Crystal; Space group; Functional; Calculated minimum direct band gap [eV]
Cd₄Se₂STe; Pm; r2SCAN meta-GGA; 0.740